splitting of adsorbed O2 into 2 adsorbed oxygen atoms on the iridium (111) surface bearing 1.9 acetylacetonate groups per square nanometer, 1.61 nm² cell, acac: acetylacetonate
functional: rev-vdW-DF2
remark: the barrier may be too high, as the path starts above the reactants' lowest state
O-O distance in the transition state (breaking bond): 1.69 Å
magnitude of the transition state's imaginary frequency (rigid slab): 379 cm-1
net Bader charge on the adsorbate in the transition state: -0.90 e
zero-point correction to the forward barrier: -0.03 eV

splitting of an adsorbed O2 molecule into 2 O adatoms on O-precovered Rh(111), initial O coverage 11.9 nm⁻², 1.01 nm² cell
functional: rev-vdW-DF2
O-O distance in the transition state (breaking bond): 1.82 Å
magnitude of the transition state's imaginary frequency (rigid slab): 327 cm-1
net Bader charge on the adsorbate in the transition state: -0.87 e
zero-point correction to the forward barrier: -0.03 eV